Formula; Space group; Case; Method; Energy difference ΔE with respect to the unstrained lattice [meV per atom]; Average of the two in-plane principal stresses (tension taken as positive) [GPa]
ζ′-Au5Sn; -; -4.5% biaxial strain in the (11-20) plane, other dimensions held; PET-MAD-S 1.6 (machine-learned potential); 58.80; -12.65
Cu9In2Ge; P4/mmm; -1% biaxial strain in the (110) plane; PET-OMAD-S (machine-learned potential); 1.472; -1.799